Computed values

Within PBE, CoTi in Pm-3m, no. 221 (constrained to the CoGa lattice) is found to have a DOS near E_F (about ±0.2 eV) of 1.049 states/eV per atom, a mean magnitude of the group velocity on the Fermi surface of 3.462 10⁵ m/s, a spin polarization around the Fermi energy of 12.71 % and a largest on-site spin moment of 0.670 μB.